{"formula": "4H-carborundum", "case": "beryllium dopant on a silicon site neighboring a phosphorus dopant on a carbon site, 4H polytype, charge 0, spin 1/2, on the hexagonal site of Si and the quasi-cubic site of C, about C1 symmetry, nucleus: C with 4 Si at 1.88 to 1.90 Å, 5.97 Å from the atom with the most spin", "xc": "HSE06", "principal ¹³C hyperfine value (smallest in size) [MHz]": 6.22, "principal ¹³C hyperfine value (middle in size) [MHz]": 6.31, "principal ¹³C hyperfine value (largest in size) [MHz]": 20.0, "core-polarization part of the isotropic ¹³C hyperfine coupling [MHz]": -5.00}